Computed values

cubic germanium dioxide (space group Fd-3m) | DD-RSH-CAM with spin-orbit coupling | computed bandgap energy: 6.8 eV; vs observed: GeO2 (amorphous): optical gap 5.63 eV